crystal, symmetry, case, functional, remark, result
wurtzite GaN, P63mc, "Be on Ga's site next to a vacancy of N, charge 0, atom: Be with 3 N at 1.70 Å, part of the defect", r²SCAN ΔSCF, "such values missed their lab check, which had only other elements", Be 1s core-level binding energy shift relative to substitutional Be on the Ga site in charge state -1 0.70 eV
carbon, Fd-3m, "(As_C–Be_C) defect complex, charge -1, atom: Be with 3 C at 1.61 Å and 1 As at 1.81 Å, part of the defect", r²SCAN ΔSCF, "such values missed their lab check, which had only other elements; one k-point can split like atoms by about 0.3 eV", Be 1s core-level binding energy shift relative to substitutional Be on the C site in charge state -2 1.62 eV
wurtzite BeO, P63mc, "vacancy of O next to interstitial H, charge -3, atom: Be with 1 H at 1.33 Å, 1 O at 1.80 Å and 4 Be at 1.89 to 2.04 Å, 1.3 Å from the defect", HSE06 ΔSCF on r²SCAN geometries, "such values missed their lab check, which had only other elements", Be 1s BE shift vs. pristine crystal -5.66 eV
4H-silicon carbide, -, "(Be_Si–N_C) defect complex, 4H polytype, charge -1, on the Si site with 4 C at 1.89 to 1.90 Å and the C site with 4 Si at 1.88 to 1.90 Å, atom: Be with 3 C at 1.85 to 1.86 Å and 1 N at 2.09 Å, part of the defect", HSE06 ΔSCF on r²SCAN geometries, "such values missed their lab check, which had only other elements", Be 1s core-level binding energy shift relative to substitutional Be on the Si site in charge state -2 1.10 eV